## trigonal PbCdSnTe3 (lead cadmium tin telluride) (space group P3m1)
PBEsol results
remark: without LO-TO splitting
highest phonon wavenumber at q = 0 (without LO–TO splitting): 130 1/cm

## CdZnBr4 (space group C2/m)
PET-OMAD-S+D3(BJ) (machine-learned potential) results
remark: without LO-TO splitting
highest phonon wavenumber at q = 0 (without LO–TO splitting): 183 1/cm

## CdInAlO4 (space group R3m)
SevenNet-l3i5+D3(BJ) (machine-learned potential) results
remark: without LO-TO splitting
highest phonon wavenumber at q = 0 (without LO–TO splitting): 669 1/cm

## FePd (space group R-3m)
MEAM (force field) results
remark: without LO-TO splitting
highest phonon wavenumber at q = 0 (without LO–TO splitting): 172 1/cm